Calculated properties

| Formula | Symmetry | Method | Formation energy per atom [eV per atom] |
|---|---|---|---|
| Ni12AlSi3 | P4/mmm | DFT (r2SCAN) | -0.43 |